Computed values

When Mo2Se3Te (space group P-6m2, hexagonal) is calculated with r2SCAN+rVV10, the distance to the next valence band is 1.08 eV.